DFT-PBE gives MnP-type WP [Pnma] (at 6 GPa) a longest distance from W to its first shell of neighbours of 2.533 Å and a change in volume of -2.602 %.